cubic ordered AlTe0.25S0.75 (Pm-3m)
functional: r2SCAN-L
remark: doubtful: the cell and its end members may not have kept one structure
AlTe–AlS mixing energy (Fm-3m endmembers as reference): 83.27 meV/atom